Calculated properties

We ran HSE06 on r²SCAN+rVV10 geometries on a 5-layer stack of MoS2 in AbA BcB CaC BcB AbA stacking (site letters run upward through the stack, cations lowercase and anions uppercase) (remark: not checked against measurements) and found that its CBM at K vs. vacuum (top surface) is -4.214 eV, its projected weight of the lowest-energy conduction band state on layer 1 from the bottom is 50 %, its projected weight of the lowest-energy conduction band state on layer 2 from the bottom is 0.00 %, its projected weight of the lowest-energy conduction band state on layer 3 from the bottom is 0.00 %, its projected weight of the lowest-energy conduction band state on layer 4 from the bottom is 0.00 % and its projected weight of the lowest-energy conduction band state on layer 5 from the bottom is 50 %.
We ran HSE06 on r²SCAN+rVV10 geometries on a 5-layer stack of InSe in AbbA CaaC AbbA CaaC AbbA stacking (site letters run upward through the stack, cations lowercase and anions uppercase) (remark: not checked against measurements) and found that its conduction band minimum at Γ relative to the top vacuum level is -4.448 eV, its projected weight of the lowest-energy conduction band state on layer 1 from the bottom is 13 %, its projected weight of the lowest-energy conduction band state on layer 2 from the bottom is 23 %, its projected weight of the lowest-energy conduction band state on layer 3 from the bottom is 28 %, its projected weight of the lowest-energy conduction band state on layer 4 from the bottom is 23 % and its projected weight of the lowest-energy conduction band state on layer 5 from the bottom is 13 %.
When a 5-layer stack of BN in Ab Bc Ca Ab Ca stacking (site letters run upward through the stack, cations lowercase and anions uppercase) is calculated with rev-vdW-DF2 with spin-orbit coupling (remark: not checked against measurements), the E_CBM(M) − E_vac (top side) is -1.772 eV, the projected weight of the lowest-energy conduction band state on layer 1 from the bottom is 2 %, the projected weight of the lowest-energy conduction band state on layer 2 from the bottom is 13 %, the projected weight of the lowest-energy conduction band state on layer 3 from the bottom is 29 %, the projected weight of the lowest-energy conduction band state on layer 4 from the bottom is 48 % and the projected weight of the lowest-energy conduction band state on layer 5 from the bottom is 7 %.
We ran HSE06 on r²SCAN+rVV10 geometries on AbA/BcB/CaC/AbA/BcB-stacked 5L WSe2 (site letters run upward through the stack, cations lowercase and anions uppercase) (remark: not checked against measurements) and found that its E_CBM(0.56 Γ→K) − E_vac (top side) is -3.699 eV, its projected weight of the lowest-energy conduction band state on layer 1 from the bottom is 23 %, its projected weight of the lowest-energy conduction band state on layer 2 from the bottom is 38 %, its projected weight of the lowest-energy conduction band state on layer 3 from the bottom is 27 %, its projected weight of the lowest-energy conduction band state on layer 4 from the bottom is 10 % and its projected weight of the lowest-energy conduction band state on layer 5 from the bottom is 2 %.
We ran HSE06 on r²SCAN+rVV10 geometries on a 5-layer stack of GaS in AbbA CaaC AbbA CaaC AbbA stacking (site letters run upward through the stack, cations lowercase and anions uppercase) (remark: not checked against measurements) and found that its E_CBM(M) − E_vac (top side) is -3.707 eV, its projected weight of the lowest-energy conduction band state on layer 1 from the bottom is 3 %, its projected weight of the lowest-energy conduction band state on layer 2 from the bottom is 22 %, its projected weight of the lowest-energy conduction band state on layer 3 from the bottom is 49 %, its projected weight of the lowest-energy conduction band state on layer 4 from the bottom is 22 % and its projected weight of the lowest-energy conduction band state on layer 5 from the bottom is 3 %.
When a 5-layer stack of WS2 in AbA BcB AbA BcB CbC stacking (site letters run upward through the stack, cations lowercase and anions uppercase) is calculated with rev-vdW-DF2 with spin-orbit coupling (remark: not checked against measurements), the E_CBM(0.53 Γ→K) − E_vac (top side) is -4.418 eV, the projected weight of the lowest-energy conduction band state on layer 1 from the bottom is 12 %, the projected weight of the lowest-energy conduction band state on layer 2 from the bottom is 23 %, the projected weight of the lowest-energy conduction band state on layer 3 from the bottom is 41 %, the projected weight of the lowest-energy conduction band state on layer 4 from the bottom is 20 % and the projected weight of the lowest-energy conduction band state on layer 5 from the bottom is 4 %.